First-principles data

HfSe (I4_1md), iodine replacing selenium, substituted fraction x = 1/18
functional: SCAN+rVV10
calculated energy gap between occupied and unoccupied states: 0.000 eV

lutetium orthovanadate (C2/c), indium replacing vanadium, substituted fraction x = 1/4
functional: r²SCAN
calculated energy gap between occupied and unoccupied states: 0.495 eV